Calculated properties

Within PET-OMat-S (machine-learned potential), ordered CdSe0.25S0.5Te0.25 (Pm) is found to have an aggregate shear-wave velocity V_S of 1.778 km s⁻¹ and an elastic-constant Debye temperature T_D of 192.7 K. Within GGA-PBE, RuPd (P4/mmm) is found to have an aggregate shear-wave velocity V_S of 3.060 km s⁻¹ and an elastic-constant Debye temperature T_D of 417.9 K. RuPt2RhNi2 (C2) was studied in SevenNet-0 (machine-learned potential), where its aggregate shear-wave velocity V_S equals 2.001 km s⁻¹ and its elastic-constant Debye temperature T_D equals 282.5 K. Within GGA-PBE, HfGeSi2O8 (Pmmm) is found to have an aggregate shear-wave velocity V_S of 4.596 km s⁻¹ and an elastic-constant Debye temperature T_D of 711.2 K. Within PET-OMat-S (machine-learned potential), Mn4Co3IrSi4 (Pm) is found to have an aggregate shear-wave velocity V_S of 3.221 km s⁻¹ and an elastic-constant Debye temperature T_D of 460.8 K. IrRu3Rh6Ni2Al12 (Fmm2) was studied in SevenNet-l3i5 (machine-learned potential), where its aggregate shear-wave velocity V_S equals 2.770 km s⁻¹ and its elastic-constant Debye temperature T_D equals 391.5 K. Within PET-OMat-S (machine-learned potential), Hg2ZnCdTe4 (I-42m) is found to have an aggregate shear-wave velocity V_S of 1.529 km s⁻¹ and an elastic-constant Debye temperature T_D of 155.9 K. ordered InAl0.5Ga0.5O3 (R3) was studied in MACE-MPA-0+D3(BJ) (machine-learned potential), where its aggregate shear-wave velocity V_S equals 3.604 km s⁻¹ and its elastic-constant Debye temperature T_D equals 541.9 K. Within PET-OMat-S+D3(BJ) (machine-learned potential), ordered In0.2Ga0.8As0.2P0.8 (I-4) is found to have an aggregate shear-wave velocity V_S of 3.053 km s⁻¹ and an elastic-constant Debye temperature T_D of 362.4 K. Ti4CoIr3Sb4 (P-43m) was studied in PET-OMat-S (machine-learned potential), where its aggregate shear-wave velocity V_S equals 2.465 km s⁻¹ and its elastic-constant Debye temperature T_D equals 308.1 K. ordered Cd0.75Hg0.25S0.25Te0.25Se0.5 (Cm) was studied in GGA-PBEsol, where its aggregate shear-wave velocity V_S equals 1.533 km s⁻¹ and its elastic-constant Debye temperature T_D equals 167.8 K. Within DFT-LDA, ordered SrBiO2Br0.5Cl0.5 (Amm2) is found to have an aggregate shear-wave velocity V_S of 1.887 km s⁻¹ and an elastic-constant Debye temperature T_D of 232.8 K.